compound & method & remark & ΔV on dopant incorporation [Å^3] & residual ΔE after dopant removal [eV] & absolute residual volume change after dopant removal [Å^3] \\
\hline
S replacing Ge in layer 1 at an amorphous Ti$_{0.50}$(Si,Ge)0.50 contact to Si$_{0.5}$Ge$_{0.5}$ (sample 2, site 3, nearest neighbours: 3 Ti, 2 Ge, 1 Si) & r2SCAN meta-GGA & - & 4.48 & 0.0024 & 0.78 \\
Al for Ge in the film (site 3, with 4 Ti, 2 Ge and 1 Si as neighbours) at a contact of amorphous Ti0.50(Si,Ge)0.50 on Si0.5Ge0.5, sample 4 & r2SCAN meta-GGA & - & 1.89 & 0.00010 & 0.39 \\
As-for-Si substitution in layer 2 of a-Ti$_{0.50}$Si$_{0.50}$/Si interface sample 17 (site 4, NN: 3 Ti + 3 Si) & r2SCAN meta-GGA & - & 3.34 & -4e-05 & 0.14 \\
C for Ge in the film (site 17, with 5 Ti, 1 Ge and 3 Si as neighbours) at a contact of amorphous Ti0.50(Si,Ge)0.50 on Si0.5Ge0.5, wide sample 3 & r2SCAN meta-GGA & - & -12.7 & -0.00029 & 0.19 \\
a-Ni$_{0.50}$Si$_{0.50}$/Si (contact sample 4, dopant: Ga_Si, plane 2, site 3, NN: 4 Si) & r2SCAN meta-GGA & - & -0.276 & 0.0021 & 0.18 \\
Sb for Si in plane 1 (site 1, with 3 Ge and 1 Si as neighbours) at a contact of amorphous Ti0.50(Si,Ge)0.50 on Si0.5Ge0.5, sample 15 & r2SCAN meta-GGA & - & 9.31 & 0.00058 & 0.031 \\
B-on-Si substitution with 7 Ti and 2 Si neighbours in the film of the a-Ti$_{0.50}$Si$_{0.50}$-on-Si contact (site 11, sample 7) & r2SCAN meta-GGA & - & -7.97 & 0.00094 & 0.047 \\
Ga-on-Si substitution with 6 Ti and 1 Si neighbours in the film of the a-Ti$_{0.50}$Si$_{0.50}$-on-Si contact (site 13, sample 8) & r2SCAN meta-GGA & - & 2.51 & 0.0019 & 0.024 \\
Al for Si in plane 5 (site 3, with 4 Si as neighbours) at a contact of amorphous Ti0.50Si0.50 on Si, wide sample 3 & r2SCAN meta-GGA & - & 3.29 & 0.00017 & 0.28 \\
a-Ti$_{0.33}$Si$_{0.67}$/Si (contact sample 2, dopant: In_Si, plane 4, site 1, NN: 4 Si) & r2SCAN meta-GGA & - & 4.65 & 0.00014 & 0.47 \\
substitutional As on Si site 3 (2 Ti, 2 Ge and 2 Si neighbors) in plane 1 of the amorphous Ti$_{0.33}$(Si,Ge)0.67/Si$_{0.5}$Ge$_{0.5}$ interface (sample 4) & r2SCAN meta-GGA & - & 2.73 & 0.00079 & 0.18 \\
Se substituting for Si in the film (site 2, 5 Ti and 2 Si neighbors) of the amorphous Ti$_{0.50}$Si$_{0.50}$/Si contact (wide sample 4) & r2SCAN meta-GGA & - & 5.43 & 0.00024 & 0.11 \\
In for Si in plane 2 (site 3, with 1 Mo and 4 Si as neighbours) at a contact of amorphous Mo0.33Si0.67 on Si, sample 1 & r2SCAN meta-GGA & - & 12.6 & -0.013 & 8.9 \\
S substituting for Si in the film (site 1, 2 Ti and 2 Si neighbors) of the amorphous Ti$_{0.50}$Si$_{0.50}$/Si contact (wide sample 9) & r2SCAN meta-GGA & - & -1.23 & 0.0019 & 0.95 \\
a-Ti$_{0.50}$(Si,Ge)0.50/Si$_{0.5}$Ge$_{0.5}$ interface (wide sample 9) with one Si atom on the amorphous side (site 15, surrounded by 5 Ti and 2 Ge) replaced by Se & r2SCAN meta-GGA & the film changed & 4.78 & -0.18 & 8.5 \\
P substituting for Si in plane 4 (site 7, 4 Si neighbors) at the a-Ti$_{0.50}$Si$_{0.50}$/Si interface, wide sample 5 & r2SCAN meta-GGA & - & -2.07 & 0.0010 & 0.083 \\
Si$_{0.5}$Ge$_{0.5}$/amorphous Ti$_{0.50}$(Si,Ge)0.50 interface (sample 11) with Ga in place of Si at site 1 of layer 1 (neighboring atoms: 2 Ge and 2 Si) & r2SCAN meta-GGA & - & 2.15 & -0.00015 & 0.42 \\
substitutional In on Ge site 4 of plane 3, with 2 Ge and 2 Si nearest neighbors, in sample 9 of an amorphous Ti$_{0.50}$(Si,Ge)0.50 contact to Si$_{0.5}$Ge$_{0.5}$ & r2SCAN meta-GGA & - & 3.74 & 0.00086 & 0.25 \\
Sb substituting for Si in the film (site 1, 2 Ti and 4 Si neighbors) of the amorphous Ti$_{0.50}$Si$_{0.50}$/Si contact (wide sample 4) & r2SCAN meta-GGA & - & 4.45 & 0.00071 & 0.052 \\
substitutional P on Si site 1 (2 Ti, 1 Ge and 3 Si neighbors) in plane 1 of the amorphous Ti$_{0.50}$(Si,Ge)0.50/Si$_{0.5}$Ge$_{0.5}$ interface (sample 4) & r2SCAN meta-GGA & - & 0.973 & 0.00082 & 0.12 \\
a-Ni$_{0.50}$Si$_{0.50}$/Si (contact sample 2, dopant: Sn_Si, plane 4, site 1, NN: 4 Si) & r2SCAN meta-GGA & - & 7.84 & 0.00097 & 0.043 \\
B for Si in the film (site 10, with 5 Ti, 2 Ge and 2 Si as neighbours) at a contact of amorphous Ti0.33(Si,Ge)0.67 on Si0.5Ge0.5, sample 3 & r2SCAN meta-GGA & - & -5.32 & 0.00046 & 0.21 \\
Se for Si in plane 1 (site 1, with 4 Si as neighbours) at a contact of amorphous Ni0.50Si0.50 on Si, sample 3 & r2SCAN meta-GGA & - & 5.57 & 0.0015 & 0.41 \\
C-for-Si substitution in layer 1 of a-Y$_{0.33}$Si$_{0.67}$/Si interface sample 2 (site 3, NN: 2 Y + 3 Si) & r2SCAN meta-GGA & - & -12.0 & 0.0012 & 0.96 \\